Computed values

harmonic transition-state theory on rev-vdW-DF2 predicts that the reaction Mo(N(CH3)2)3* → Mo(N(CH3)2)2* + N(CH3)2* on Mo(111) (remark: this method missed its lab check on barriers) has a log10 of the forward rate constant in s⁻¹ (200 °C) of 12.1, a log10 of the forward rate constant in s⁻¹ (300 °C) of 12.3, a log10 of the forward rate constant in s⁻¹ (400 °C) of 12.3 and a log10 of the backward rate constant in s⁻¹ (300 °C, per site at unit coverages) of 6.4.
harmonic transition-state theory on optB88-vdW//rev-vdW-DF2 gives the reaction CH3CNC* → CH2CNC* + H* on Ru(0001) (remark: the same calculation in rev-vdW-DF2 missed its lab check on barriers) a log10 of the forward rate constant in s⁻¹ (200 °C) of 9.0, a log10 of the forward rate constant in s⁻¹ (300 °C) of 9.7, a log10 of the forward rate constant in s⁻¹ (400 °C) of 10.2 and a log10 of the backward rate constant in s⁻¹ (300 °C, per site at unit coverages) of 7.8.
harmonic transition-state theory on RPBE//rev-vdW-DF2 predicts that the reaction Rh(cyclo[CH2CH2CHCHCH2CHCHCH])(acac)* → Rh(acac)* + cyclo[CH2CH2CHCHCH2CHCHCH]* on Rh(211) (acac: acetylacetonate) has a log10 of the forward rate constant in s⁻¹ (200 °C) of 7.9, a log10 of the forward rate constant in s⁻¹ (300 °C) of 8.8, a log10 of the forward rate constant in s⁻¹ (400 °C) of 9.3 and a log10 of the backward rate constant in s⁻¹ (300 °C, per site at unit coverages) of 7.3.